Simulation summary

At the HSE06 level, the (0 1 0) surface plane of CuPt₂S₄ (P2/m, monoclinic) (terminated by Pt over 2 S, from the bulk band edges) shows an IP of 5.61 eV.

According to r2SCAN+rVV10, the (2 1 0) surface plane of Ba₂Sr₂Bi₂O (I4/mmm, tetragonal) (terminated by Ba₂Sr₂Bi₂O over Ba₂Sr₂Bi₂O, from the bulk band edges) has an IP of 3.24 eV.

According to r2SCAN+U, the (0 1 0) surface plane of Ni₃V₂O₈ (Cmce, orthorhombic) (terminated by half a plane of O over NiVO₂, from the bulk band edges) has an IP of 8.03 eV.

According to HSE06, the (001) surface of Ca2AlSbO6 (P21/c) (ending in Ca2O2 over 2 O, from the bulk band edges) has an IP of 5.54 eV.